orthorhombic LiLu₂TaO₆ (space group Pmn2₁) by an optimally tuned hybrid (PBE-based) → tuned short-range Hartree–Fock exchange fraction 28.0 %, spatial spread of the Wannier orbital on which the hybrid functional is tuned 1.08 Å²
SrLa2Te4 (space group I-42d) by an optimally tuned hybrid (PBE-based) → tuned short-range Hartree–Fock exchange fraction 30.5 %, spatial spread of the Wannier orbital on which the hybrid functional is tuned 3.55 Å²
cubic barium oxide (BaO) (space group I4̄3d) by an optimally tuned hybrid (PBE-based) → tuned short-range Hartree–Fock exchange fraction 22.5 %, spatial spread of the Wannier orbital on which the hybrid functional is tuned 1.57 Å²
orthorhombic Mg₂Cd₃S₅ (space group Imm2) by an optimally tuned hybrid (PBE-based) → tuned short-range Hartree–Fock exchange fraction 32.0 %, spatial spread of the Wannier orbital on which the hybrid functional is tuned 2.53 Å²
monoclinic LuYMgSnO₆ (space group P2₁) by an optimally tuned hybrid (PBE-based) → tuned short-range Hartree–Fock exchange fraction 27.1 %, spatial spread of the Wannier orbital on which the hybrid functional is tuned 1.15 Å²
orthorhombic ZnSnN2 (space group Pna21) by an optimally tuned hybrid (PBE-based) → tuned short-range Hartree–Fock exchange fraction 19.3 %, spatial spread of the Wannier orbital on which the hybrid functional is tuned 1.55 Å²
orthorhombic BaYAgTe₃ (space group Cmcm) by an optimally tuned hybrid (PBE-based) → tuned short-range Hartree–Fock exchange fraction 35.4 %, spatial spread of the Wannier orbital on which the hybrid functional is tuned 3.20 Å²